ωB97M-V//ωB97X-D3(BJ) predicts that the gas-phase dissociative electron attachment e⁻ + CHF=CF → CHF + CF⁻ (parent molecule: 1,2-difluorovinyl radical) (remark: not checked against measurements) has an E_th (thermochemical, 0 K) of 3.89 eV.

rev-vdW-DF2 predicts that a freestanding 2H-phase WS2 monolayer with one S atom replaced by N under 4% in-plane biaxial tension (remark: such values missed their lab check) has a transition level ε(+1/0) measured from the VBM of -0.15 eV, a transition level ε(+1/0) measured down from the CBM of 1.16 eV, an ε(+1/0) − E_vac of -5.89 eV, a transition level ε(0/-1) measured from the VBM of 0.67 eV, a transition level ε(0/-1) measured down from the CBM of 0.33 eV and an ε(0/-1) − E_vac of -5.06 eV.

GGA-PBEsol predicts that the band of the wag of SiH2 bonded to two Si (one mode per cell) at the reacting site before the step H* + H* → H2(g) (with both atoms from the first of two neighbouring top atoms that aren't dimerised (SiH-H and GeH-H); each site atom also has an outer H) on Si(001)(2×1)-H (2.4 nm² per periodic cell) (remark: not checked against measurements) has an IR intensity per cell with the field normal to the surface of 0.0 km/mol.

r2SCAN-D4//ωB97X-D3(BJ) predicts that the gas-phase dissociative electron attachment e⁻ + GaMe(dmae) → Ga(dmae) + CH3⁻ (dmae: 2-dimethylaminoethoxo) (remark: not checked against measurements) has an E_th (thermochemical, 0 K) of 1.20 eV.

PBEsol (partly with r2SCAN force constants) + T-matrix predicts that a Cu interstitial in β-Ga2O3 (in the q = +1 charge state) (remark: not checked against measurements; the defect's scattering is probably a little low; a weak resonance can come from the cell's size) has a resonant frequency of phonon–defect scattering of 1.9 THz.

HSE06 on r2SCAN geometries predicts that an In atom (bonded to 6 O; 3.89 Å from the defect) at an O vacancy holding two H (charge 0; as two H on metals; the missing O was bonded to 1 In, 1 Ga and 2 Zn; nearest metals Ga at 1.9 Å, Zn at 2.1 Å, Zn at 2.1 Å, In at 2.4 Å and Zn at 3.3 Å) in amorphous oxide with a metal composition of In:Ga:Zn = 2:1:3 (remark: such values missed their lab check, which had only other elements; a learned potential made the glass) has a C_Q(¹¹⁵In) of -283 MHz.

r²SCAN gives Cu diffusing by the vacancy mechanism in tetragonal MoSi2 (I4/mmm) (substitutional on the Si site, paired with V_Si) (remark: not checked against measurements; a lower, disordered structure isn't counted; activation energies built on it missed their lab check) an E_m in the (001) plane of 0.37 eV, an upper bound on the migration barrier for three-dimensional diffusion of 1.91 eV and an E_saddle,max (solute hops) − E_min (solute–vacancy pair) of 0.36 eV.

r²SCAN gives an excess In atom dissolved in methylated organosilicate (SiCOH), one –CH3 per Si (in the 0 charge state, mean over the most stable site of each cell) (remark: the glass is a bond-switching model) an electrons lost by In according to Bader charge analysis of 0.18 e and a total spin moment of the cell of 1 μ_B.